Simulation summary

* TaCoNi2, (100) film, about 7 Å thick, with Fe for the outermost Co: PBEsol net magnetic moment 0.28 μB per atom
* Mn2FeCo5Ni12 in Pm: PBEsol net magnetic moment 1.23 μB per atom
* Fe3Co2Pd(110) surface in P4/mmm, 3.8 Å film: r2SCAN net magnetic moment 2.20 μB per atom
* Fe2Ni5 in C2/c: r2SCAN net magnetic moment 1.37 μB per atom